[r2SCAN] As1 Hg1 Na1 O4 in Cmcm, No. 63: density = 6.24 g/cm³, energy above competing phases = -24 meV/atom, cohesive energy = 3.58 eV/atom
[r2SCAN] Ti7Ta8CoC16 in P-1: density = 9.99 g/cm³, energy above competing phases = 92 meV/atom, cohesive energy = 7.72 eV/atom, states at Fermi level = 0.29 per eV per atom
[r2SCAN] S5 Sc6 in C2/m, No. 12: density = 3.48 g/cm³, energy above competing phases = 4 meV/atom, cohesive energy = 5.45 eV/atom, states at Fermi level = 0.44 per eV per atom
[r2SCAN] Mg3 Se1 Te2 in Cc, No. 9: density = 3.62 g/cm³, energy above competing phases = 13 meV/atom, cohesive energy = 3.22 eV/atom
[r2SCAN] Ca1 Ga2 Mg4 in Cmmm, No. 65: density = 2.89 g/cm³, energy above competing phases = 12 meV/atom, cohesive energy = 2.33 eV/atom, states at Fermi level = 0.36 per eV per atom
[r²SCAN+rVV10] Cs1 Ge1 S5 Ta1 in P-1, No. 2: density = 4.38 g/cm³, energy above competing phases = -21 meV/atom, cohesive energy = 4.60 eV/atom; vs measured: density 4.363 g/cm³ (triclinic, calculated from X-ray cell)
[r²SCAN+rVV10] Cs2 S3 Ti1 in Cmcm, No. 63: density = 3.70 g/cm³, energy above competing phases = -78 meV/atom, cohesive energy = 4.28 eV/atom
[r2SCAN] geikielite (MgTiO3) in R-3: density = 3.90 g/cm³, energy above competing phases = -20 meV/atom, cohesive energy = 6.22 eV/atom; vs measured: density 3.85 g/cm³